DFT results

- Ba5Sb3H (P63/mcm): GGA-PBE density 5.17 g/cm³, energy above competing phases -24 meV/atom, cohesive energy 3.19 eV/atom
- GeVO4 (I4_1md): r2SCAN meta-GGA density 5.44 g/cm³, energy above competing phases 2 meV/atom, cohesive energy 5.54 eV/atom
- Fe2GaB2 (Cmmm): r2SCAN meta-GGA density 7.38 g/cm³, energy above competing phases 74 meV/atom, cohesive energy 5.05 eV/atom, states at Fermi level 0.16 per eV per atom
- MnCoB2 (P2_1/m): r2SCAN meta-GGA density 7.01 g/cm³, energy above competing phases 70 meV/atom, cohesive energy 5.39 eV/atom, states at Fermi level 0.38 per eV per atom
- LiLaPtSn (P6_3mc): GGA-PBE density 8.49 g/cm³, cohesive energy 4.43 eV/atom, states at Fermi level 0.54 per eV per atom
- La4AsTe3 (P6_3/mmc): r2SCAN meta-GGA density 6.33 g/cm³, energy above competing phases 21 meV/atom, cohesive energy 5.02 eV/atom, states at Fermi level 0.47 per eV per atom
- TmCuSn (F-43m): GGA-PBE density 8.83 g/cm³, energy above competing phases -92 meV/atom, states at Fermi level 0.15 per eV per atom
- Rb3Au3Bi2 (R-3m): r²SCAN+rVV10 density 7.95 g/cm³, energy above competing phases -18 meV/atom, cohesive energy 2.79 eV/atom
- LiNiSn (Cmcm): r2SCAN meta-GGA density 6.47 g/cm³, cohesive energy 3.42 eV/atom, states at Fermi level 0.409 per eV per atom
- ZrBr2 (Pmn2_1): r²SCAN+rVV10 density 5.36 g/cm³, cohesive energy 4.48 eV/atom [measured: ZrBr2 (phase not stated): density 5 g/cm³]
- Cs5Co2F12 (Cmmm): r²SCAN+U density 4.45 g/cm³, energy above competing phases -1 meV/atom
- HfTaCo (F-43m): r2SCAN meta-GGA density 12.73 g/cm³, energy above competing phases 468 meV/atom, cohesive energy 6.16 eV/atom, states at Fermi level 0.64 per eV per atom